DFT results

Within HSE06+rVV10 on r²SCAN+rVV10 geometries, single Ni atom on freestanding 1H-WS₂ monolayer with two adjacent S column vacancies (four S atoms missing) (remark: the same calculation in r2SCAN+rVV10 missed its lab check) is found to have a maximum binding energy over all sites, relative to the free atom (positive = bound) of 3.45 eV, an E_TS (through-sheet penetration, free atom = 0) of -1.23 eV, a most favourable site energy, adatom on the perfect sheet taken as zero of -1.36 eV and an energy of the penetration transition state referenced to the adatom on the pristine sheet of 0.86 eV.

Within RPBE on r²SCAN+rVV10 geometries, one Li atom on a free-standing trigonal-prismatic (1H) MoSe₂ monolayer missing one Se atom from its upper face (remark: the same calculation in r2SCAN+rVV10 missed its lab check) is found to have a maximum binding energy over all sites, relative to the free atom (positive = bound) of 2.17 eV and a most favourable site energy, adatom on the perfect sheet taken as zero of -1.09 eV.

single Mg atom on freestanding pristine monolayer 1T-ZrS₂ was studied in RPBE on r²SCAN+rVV10 geometries (remark: the same calculation in r2SCAN+rVV10 missed its lab check; may not be converged), where its maximum binding energy over all sites, relative to the free atom (positive = bound) equals 1.46 eV and its E_TS (through-sheet penetration, free atom = 0) equals 1.67 eV.

single Co atom on freestanding monolayer 1H-MoSe₂ with a V_Mo defect was studied in rev-vdW-DF2 on r²SCAN+rVV10 geometries (remark: the same calculation in r2SCAN+rVV10 missed its lab check), where its maximum binding energy over all sites, relative to the free atom (positive = bound) equals 7.85 eV and its most favourable site energy, adatom on the perfect sheet taken as zero equals -5.52 eV.

single W atom on freestanding monolayer 1H-TaS₂ with a V_Ta defect was studied in RPBE on rev-vdW-DF2 geometries (remark: the same calculation in r2SCAN+rVV10 missed its lab check), where its maximum binding energy over all sites, relative to the free atom (positive = bound) equals 12.36 eV and its most favourable site energy, adatom on the perfect sheet taken as zero equals -7.31 eV.

The H–H interstitial–interstitial complex in cubic copper (Fm-3m) (108-atom host supercell, solutes separated by 2.58 Å, 2 host atoms adjacent to both, 6 copper atoms around each hydrogen) was studied in r²SCAN (remark: not checked against measurements), where its binding energy E_b (positive values indicate an attractive interaction) equals 0.005 eV.

Within RPBE on r²SCAN+rVV10 geometries, single Sb atom on freestanding graphene with a divacancy whose 4 edge carbons each bind a single H (remark: the same calculation in r2SCAN+rVV10 missed its lab check) is found to have a maximum binding energy over all sites, relative to the free atom (positive = bound) of -0.19 eV, an E_TS (through-sheet penetration, free atom = 0) of 2.95 eV, a most favourable site energy, adatom on the perfect sheet taken as zero of 0.11 eV and an energy of the penetration transition state referenced to the adatom on the pristine sheet of 2.87 eV.

The defect pair of interstitial nitrogen and off-center fluorine substituting for aluminum in cubic aluminum (Fm-3m) (108-site cell, pair separation 2.72 Å, no common host neighbours, F with 3 and N with 3 Al neighbours) was studied in r²SCAN (remark: not checked against measurements; may include binding to the vacancy beside F; the interaction reaches far, so further shells and periodic images may matter), where its binding energy E_b (positive values indicate an attractive interaction) equals -0.563 eV.

one Al atom on free-standing graphene with a single C vacancy whose 3 rim atoms are replaced by N was studied in rev-vdW-DF2 on r²SCAN+rVV10 geometries (remark: the same calculation in r2SCAN+rVV10 missed its lab check), where its maximum binding energy over all sites, relative to the free atom (positive = bound) equals 5.46 eV, its E_TS (through-sheet penetration, free atom = 0) equals -3.53 eV, its most favourable site energy, adatom on the perfect sheet taken as zero equals -4.31 eV and its energy of the penetration transition state referenced to the adatom on the pristine sheet equals -2.39 eV.

single Sb atom on Se-deficient freestanding monolayer GaSe, one Se atom removed from the top surface was studied in r²SCAN+rVV10 (remark: this method missed its lab check; may not be converged), where its maximum binding energy over all sites, relative to the free atom (positive = bound) equals 3.44 eV, its E_TS (through-sheet penetration, free atom = 0) equals 0.52 eV, its ΔE at the most stable site vs. bulk Sb equals -0.65 eV, its energy relative to bulk Sb at the transition state for passing through equals 3.31 eV, its most favourable site energy, adatom on the perfect sheet taken as zero equals -3.24 eV and its energy of the penetration transition state referenced to the adatom on the pristine sheet equals 0.72 eV.

one Co atom on a free-standing trigonal-prismatic (1H) MoTe₂ monolayer missing one Te atom from its upper face was studied in HSE06+rVV10 on r²SCAN+rVV10 geometries (remark: the same calculation in r2SCAN+rVV10 missed its lab check), where its maximum binding energy over all sites, relative to the free atom (positive = bound) equals 3.55 eV, its E_TS (through-sheet penetration, free atom = 0) equals -1.47 eV, its most favourable site energy, adatom on the perfect sheet taken as zero equals -2.32 eV and its energy of the penetration transition state referenced to the adatom on the pristine sheet equals -0.24 eV.

Within RPBE on r²SCAN+rVV10 geometries, one Zn atom on free-standing graphene with a four-atom vacancy (one C plus its three nearest neighbours removed) whose 6 rim atoms each carry one H (remark: the same calculation in r2SCAN+rVV10 missed its lab check) is found to have a maximum binding energy over all sites, relative to the free atom (positive = bound) of -0.11 eV, an E_TS (through-sheet penetration, free atom = 0) of 1.77 eV, a most favourable site energy, adatom on the perfect sheet taken as zero of 0.01 eV and an energy of the penetration transition state referenced to the adatom on the pristine sheet of 1.67 eV.

Within RPBE on r²SCAN+rVV10 geometries, 1T-PtSe₂ monolayer, free-standing, with adjacent upper-face and lower-face Se vacancies at minimum separation and one Ir atom (remark: the same calculation in r2SCAN+rVV10 missed its lab check; a lower state that displaces an atom of the sheet isn't counted) is found to have a maximum binding energy over all sites, relative to the free atom (positive = bound) of 4.57 eV and a most favourable site energy, adatom on the perfect sheet taken as zero of -1.42 eV.

one Cr atom on substrate-free monolayer 1H-WSe₂ with an isolated O_Se point defect in the top Se sublayer was studied in r²SCAN+rVV10 (remark: this method missed its lab check), where its maximum binding energy over all sites, relative to the free atom (positive = bound) equals 1.10 eV, its E_TS (through-sheet penetration, free atom = 0) equals 1.33 eV, its ΔE at the most stable site vs. bulk Cr equals 2.65 eV, its energy relative to bulk Cr at the transition state for passing through equals 5.08 eV, its most favourable site energy, adatom on the perfect sheet taken as zero equals -0.21 eV and its energy of the penetration transition state referenced to the adatom on the pristine sheet equals 2.22 eV.

one Nb atom on free-standing pristine monolayer h-BN was studied in r²SCAN+rVV10 (remark: this method missed its lab check), where its maximum binding energy over all sites, relative to the free atom (positive = bound) equals 0.93 eV, its E_TS (through-sheet penetration, free atom = 0) equals 4.04 eV, its ΔE at the most stable site vs. bulk Nb equals 5.83 eV and its energy relative to bulk Nb at the transition state for passing through equals 10.80 eV.

single Ir atom on freestanding graphene with a divacancy whose 4 edge carbons each bind a single H was studied in rev-vdW-DF2 on r²SCAN+rVV10 geometries (remark: the same calculation in r2SCAN+rVV10 missed its lab check; a lower state that displaces an atom of the sheet isn't counted), where its maximum binding energy over all sites, relative to the free atom (positive = bound) equals 4.27 eV and its most favourable site energy, adatom on the perfect sheet taken as zero equals -2.76 eV.

single Mo atom on S-deficient freestanding monolayer 1H-MoS₂, two neighbouring S atoms removed from the top surface was studied in r²SCAN+rVV10 (remark: this method missed its lab check), where its maximum binding energy over all sites, relative to the free atom (positive = bound) equals 4.15 eV, its E_TS (through-sheet penetration, free atom = 0) equals -1.30 eV, its ΔE at the most stable site vs. bulk Mo equals 1.84 eV, its energy relative to bulk Mo at the transition state for passing through equals 4.69 eV, its most favourable site energy, adatom on the perfect sheet taken as zero equals -2.97 eV and its energy of the penetration transition state referenced to the adatom on the pristine sheet equals -0.12 eV.

one nickel atom on free-standing graphene with a single carbon vacancy whose 3 rim atoms are replaced by nitrogen was studied in rev-vdW-DF2 on r²SCAN+rVV10 geometries (remark: the same calculation in r2SCAN+rVV10 missed its lab check), where its maximum binding energy over all sites, relative to the free atom (positive = bound) equals 4.52 eV, its E_TS (through-sheet penetration, free atom = 0) equals -3.53 eV, its most favourable site energy, adatom on the perfect sheet taken as zero equals -3.01 eV and its energy of the penetration transition state referenced to the adatom on the pristine sheet equals -2.02 eV.

Within RPBE on r²SCAN+rVV10 geometries, Zr single atom on free-standing 1L 1H-MoS₂ with three S column vacancies about one ring (remark: the same calculation in r2SCAN+rVV10 missed its lab check) is found to have a maximum binding energy over all sites, relative to the free atom (positive = bound) of 6.84 eV, an E_TS (through-sheet penetration, free atom = 0) of -4.06 eV, a most favourable site energy, adatom on the perfect sheet taken as zero of -4.31 eV and an energy of the penetration transition state referenced to the adatom on the pristine sheet of -1.53 eV.

Within HSE06+rVV10 on r²SCAN+rVV10 geometries, one Y atom on free-standing graphene with a divacancy rebuilt as three pentagons and three heptagons (remark: the same calculation in r2SCAN+rVV10 missed its lab check; an electronic state is unsure) is found to have a maximum binding energy over all sites, relative to the free atom (positive = bound) of 4.41 eV, an E_TS (through-sheet penetration, free atom = 0) of 2.17 eV, a most favourable site energy, adatom on the perfect sheet taken as zero of -2.71 eV and an energy of the penetration transition state referenced to the adatom on the pristine sheet of 3.86 eV.

Within rev-vdW-DF2 on r²SCAN+rVV10 geometries, one Mo atom on a substrate-free 1T-TiS₂ single layer with an isolated S vacancy in the upper atomic plane of S (remark: the same calculation in r2SCAN+rVV10 missed its lab check) is found to have a maximum binding energy over all sites, relative to the free atom (positive = bound) of 4.95 eV, an E_TS (through-sheet penetration, free atom = 0) of -3.40 eV, a most favourable site energy, adatom on the perfect sheet taken as zero of 0.06 eV and an energy of the penetration transition state referenced to the adatom on the pristine sheet of 1.60 eV.

Within RPBE on r²SCAN+rVV10 geometries, single Al atom on freestanding pristine monolayer 1T-HfSe₂ (remark: the same calculation in r2SCAN+rVV10 missed its lab check) is found to have a maximum binding energy over all sites, relative to the free atom (positive = bound) of 1.98 eV.

Within rev-vdW-DF2 on r²SCAN+rVV10 geometries, one Hf atom on a substrate-free 1T-SnS₂ single layer with an isolated S vacancy in the upper atomic plane of S (remark: the same calculation in r2SCAN+rVV10 missed its lab check; a lower state that displaces an atom of the sheet isn't counted) is found to have a maximum binding energy over all sites, relative to the free atom (positive = bound) of 9.38 eV and a most favourable site energy, adatom on the perfect sheet taken as zero of -2.51 eV.

Within r²SCAN+rVV10, one Au atom on free-standing monolayer h-BN with a six-atom hole (one ring) (remark: this method missed its lab check) is found to have a maximum binding energy over all sites, relative to the free atom (positive = bound) of 4.13 eV, a ΔE at the most stable site vs. bulk Au of -0.31 eV and a most favourable site energy, adatom on the perfect sheet taken as zero of -3.59 eV.

one Fe atom on a substrate-free 1T-PtS₂ single layer with an isolated S vacancy in the upper atomic plane of S was studied in rev-vdW-DF2 on r²SCAN+rVV10 geometries (remark: the same calculation in r2SCAN+rVV10 missed its lab check; a lower state that displaces an atom of the sheet isn't counted), where its maximum binding energy over all sites, relative to the free atom (positive = bound) equals 4.03 eV and its most favourable site energy, adatom on the perfect sheet taken as zero equals -1.73 eV.

single Co atom on suspended pristine single-layer h-BN, 4% biaxial tension applied was studied in HSE06+rVV10 on r²SCAN+rVV10 geometries (remark: the same calculation in r2SCAN+rVV10 missed its lab check), where its maximum binding energy over all sites, relative to the free atom (positive = bound) equals 0.39 eV and its E_TS (through-sheet penetration, free atom = 0) equals 3.81 eV.

single Ca atom on freestanding graphene containing a V6 pore (one missing hexagon) was studied in r²SCAN+rVV10 (remark: this method missed its lab check), where its maximum binding energy over all sites, relative to the free atom (positive = bound) equals 6.64 eV, its ΔE at the most stable site vs. bulk Ca equals -4.40 eV and its most favourable site energy, adatom on the perfect sheet taken as zero equals -5.45 eV.

Cs single atom on suspended monolayer h-BN with a single V_N defect was studied in RPBE on r²SCAN+rVV10 geometries (remark: the same calculation in r2SCAN+rVV10 missed its lab check), where its maximum binding energy over all sites, relative to the free atom (positive = bound) equals 1.16 eV, its E_TS (through-sheet penetration, free atom = 0) equals 8.96 eV, its most favourable site energy, adatom on the perfect sheet taken as zero equals -1.25 eV and its energy of the penetration transition state referenced to the adatom on the pristine sheet equals 8.86 eV.

a lone Rh atom on free-standing graphene with a single C vacancy, strained by +4% biaxially was studied in r²SCAN+rVV10 (remark: this method missed its lab check), where its maximum binding energy over all sites, relative to the free atom (positive = bound) equals 8.91 eV, its E_TS (through-sheet penetration, free atom = 0) equals -6.90 eV, its ΔE at the most stable site vs. bulk Rh equals -3.13 eV, its energy relative to bulk Rh at the transition state for passing through equals -1.12 eV, its most favourable site energy, adatom on the perfect sheet taken as zero equals -7.09 eV and its energy of the penetration transition state referenced to the adatom on the pristine sheet equals -5.09 eV.

Within RPBE on r²SCAN+rVV10 geometries, a single Cu atom on a free-standing 1H-MoS₂ sheet one layer thick, with one S vacancy on its upper face, stretched 2% biaxially (remark: the same calculation in r2SCAN+rVV10 missed its lab check) is found to have a maximum binding energy over all sites, relative to the free atom (positive = bound) of 2.41 eV, an E_TS (through-sheet penetration, free atom = 0) of 1.61 eV, a most favourable site energy, adatom on the perfect sheet taken as zero of -1.59 eV and an energy of the penetration transition state referenced to the adatom on the pristine sheet of 2.43 eV.

single Ag atom on S-deficient freestanding monolayer GaS, one S atom removed from the top surface was studied in HSE06+rVV10 on r²SCAN+rVV10 geometries (remark: the same calculation in r2SCAN+rVV10 missed its lab check), where its maximum binding energy over all sites, relative to the free atom (positive = bound) equals 1.80 eV, its E_TS (through-sheet penetration, free atom = 0) equals 0.39 eV, its most favourable site energy, adatom on the perfect sheet taken as zero equals -1.41 eV and its energy of the penetration transition state referenced to the adatom on the pristine sheet equals 0.78 eV.

Within r²SCAN+rVV10, single Li atom on free-standing monolayer 1H-WSe₂ with a V_WSe3 vacancy complex (one W and three neighbouring Se, cut from the upper face) (remark: this method missed its lab check) is found to have a maximum binding energy over all sites, relative to the free atom (positive = bound) of 2.65 eV, an E_TS (through-sheet penetration, free atom = 0) of -2.40 eV, a ΔE at the most stable site vs. bulk Li of -1.02 eV, an energy relative to bulk Li at the transition state for passing through of -0.78 eV, a most favourable site energy, adatom on the perfect sheet taken as zero of -1.45 eV and an energy of the penetration transition state referenced to the adatom on the pristine sheet of -1.20 eV.